First-principles data

formula; system; functional; remark; Q_Bader of N (ground state) [e]; final-state Bader charge of N, including the core-hole charge [e]; initial-state N 1s CLS range over like atoms (max − min) [eV]
pristine β-Si3N4(0001); "surface N atom (bonded to 2 Si, and to Al of the adsorbate; 0.4 Å below the adsorbate-free surface's top heavy atom; one of 3 alike) beside reacted AlEt3 (split into Al (on N) and 3 × C2H5 (on Si)), coverage 0.67 per nm²"; r²SCAN on r²SCAN+rVV10 geometries; "the surface is metastable, as it has a lower form; other products may be lower"; -2.29; -1.72; 0.07